Calculated properties

Calculations on Ga2AlN3 (space group Cmc21) (wavelength: 266, thickness: 1000, diameter: 30, bias: 2, gap: HSE06, bands: semilocal) with HSE06, with r²SCAN's spin-orbit correction yield a computed band gap energy Eg of the photodiode material of 3.94 eV.

With G0W0@r²SCAN, with r²SCAN's spin-orbit correction, we obtain for Cs₂BeI₄ (space group P2₁/m, no. 11) (wavelength: 170, thickness: 100, diameter: 30, bias: 2, gap: G0W0, bands: semilocal) a computed band gap energy Eg of the photodiode material of 6.00 eV.